DFT results

LDA + Landauer transport gives Mn impurity at the fcc Rh Σ9 (114)[1-10] symmetric tilt GB (sitting substitutionally on Rh positions, solute excess counted as 3.26 solute atoms per nm²) (remark: the same calculation in r2SCAN missed its lab check on pure metals' clean boundaries; what a magnetic solute adds depends strongly on the functional; may not be converged) a specific resistance of one spin channel alone (spin up) of 1.05 fΩ m² and a specific resistance of one spin channel alone (spin down) of 1.14 fΩ m².